ordered InSb<sub>0.25</sub>As<sub>0.75</sub> (P-43m, cubic) by HSE06 (remark: doubtful: it includes the strain energy of another functional's geometry) → energy of mixing from InAs and InSb in the F-43m structure 17.92 meV/atom